Simulation summary

tetragonal LaC2 [I4/mmm, No. 139] | DFT-r2SCAN | average DOS within approximately ±0.2 eV of the Fermi level 0.328 states/eV per atom | average band velocity magnitude at EF 7.528 10⁵ m/s
Cr4ZnSiC2 [P-6m2], +1.6% biaxial strain in the (0001) plane | DFT-r2SCAN | average DOS within approximately ±0.2 eV of the Fermi level 0.604 states/eV per atom
L12 TaCo3 [Pm-3m] | DFT-PBEsol | average DOS within approximately ±0.2 eV of the Fermi level 0.978 states/eV per atom | average band velocity magnitude at EF 2.591 10⁵ m/s | Voigt–Reuss–Hill shear modulus 150.8 GPa | E_VRH 382.4 GPa | second-order elastic constant C11 414.9 GPa | second-order elastic constant C12 204.3 GPa
NiCuO4, free-standing 2D crystal, in-plane εxx = εyy = +1% | DFT-PBEsol | average DOS within approximately ±0.2 eV of the Fermi level 0.546 states/eV per atom | DOS spin polarization near EF 48.34 % | largest local magnetic moment (spin contribution) 0.272 Bohr magnetons | ΔE vs. the undeformed cell 1.697 meV/atom | average in-plane stress σ2D (+ tensile, − compressive) 1.411 N/m